{"compound": "cubic MgZrF6", "method": "PBE", "lattice parameter a [Å]": 8.056, "density ρ [g/cm3]": 2.916, "mean distance to the closest neighbouring atom [Å]": 2.005, "shortest Mg nearest-neighbour distance [Å]": 2.002, "distance from Mg to its farthest first-shell neighbor [Å]": 2.002}
{"compound": "trigonal InGaN2", "space_group": "P3m1", "system": "+3% biaxial strain in the (0001) plane", "method": "PBEsol", "lattice parameter a [Å]": 3.454, "c-axis length [Å]": 16.20, "density ρ [g/cm3]": 6.325, "mean distance to the closest neighbouring atom [Å]": 2.023, "shortest Ga nearest-neighbour distance [Å]": 1.932, "distance from Ga to its farthest first-shell neighbor [Å]": 2.068}
{"compound": "beta-Si3N4", "system": "-0.8% biaxial strain in the (0001) plane", "measured": "unstrained Si3N4 (amorphous): band gap = 5.0 eV (stoichiometric)", "method": "PBE", "theoretical energy band gap [eV]": 4.17}
{"compound": "orthorhombic NbTaTi2Si4", "space_group": "Pmmm", "method": "PBEsol", "D(E) averaged from about 0.2 eV below to about 0.2 eV above E_F [states/eV per atom]": 0.463}